Simulation summary

DFT-r2SCAN gives AgCuO (space group Cmme) (remark: doubtful: the cell and its end members may not have kept one structure) a ΔH_mix relative to Cu2O (Pn-3m) and Ag2O (Pn-3m) of -33.27 meV per atom.